Ga5Al3N6P2 [Cm]
functional: BEEF-vdW
density of states within about 0.4 eV of the Fermi level: 0.034 states/eV per atom

SnAl4Pt3La2 [P-4m2], neutral Al-on-Pt antisite (Al_{Pt}) (4-fold site), supercell of 30 atoms
functional: optPBE-vdW
density of states within about 0.4 eV of the Fermi level: 0.551 states/eV per atom